Computed values

We ran r2SCAN ΔSCF on r2SCAN+rVV10 geometries on a C atom (bonded to 3 H and C; one of 12 alike) of intact adsorbed Hf(OtBu)4 on hydroxylated monoclinic HfO2(-111), with 2.3 terminal OH and 2.3 bridging OH per nm² (coverage 0.57 per nm²) (remark: its lab check passed, but had no case like this) and found that its C 1s core ionization energy (relative to the vacuum level of the surface with no adsorbate, calibrated using one experimental peak) is 289.44 eV.